Compound; Space group; Case; Method; Remark; Result
La2SnBr2; R-3m; -1% biaxial strain parallel to (0001); DFT-LDA; doubtful: the gap is so narrow that the bands may be crossed or inverted; calculated E_g^dir 0.320 eV
ordered Cd0.25Mg0.75O; R-3m; -; HSE06 hybrid DFT; -; calculated E_g^dir 3.958 eV
Ti6PdIn; Pm-3; at a pressure of 1.5 GPa; DFT (PBEsol); -; calculated energy gap 0.00 eV
Mo4VCo5; P4/mmm; -; MACE-MPA-0 (machine-learned potential); -; frequency of the lowest Γ-point optical mode (negative values denote imaginary frequencies) 56.30 1/cm